First-principles data

| formula | symmetry | theory | result |
|---|---|---|---|
| Cd3Sn2CuO6 | P4mm | rVV10 | density ρ 6.355 g/cc; ⟨d$_{NN}$⟩ 2.210 angstrom; unit-cell edge length a 4.088 angstrom; cell length c 11.48 angstrom; ⟨d⟩ from the Cu site to its 4 NNs 2.054 angstrom |
| rhombohedral TiIrSi$_4$ | #166 | DFT-PBEsol | density ρ 6.282 g/cc; ⟨d$_{NN}$⟩ 2.478 angstrom; unit-cell edge length a 3.704 angstrom; cell length c 23.52 angstrom; ⟨d⟩ from the Ir site to its 8 NNs 2.461 angstrom |
| orthorhombic AgInOSe | #25 | PBE+D3(BJ) | density ρ 5.317 g/cc; ⟨d$_{NN}$⟩ 2.282 angstrom; unit-cell edge length a 3.468 angstrom; lattice parameter b 4.619 angstrom; cell length c 6.193 angstrom; ⟨d⟩ from the In site to its 2 NNs 2.058 angstrom |
| monoclinic WReS$_2$Se$_2$ | #6 | r²SCAN+D3(BJ) | density ρ 8.570 g/cc; ⟨d$_{NN}$⟩ 2.424 angstrom; unit-cell edge length a 5.632 angstrom; lattice parameter b 3.207 angstrom; cell length c 12.71 angstrom; angle between the a and c axes of the conventional cell 90.13 deg |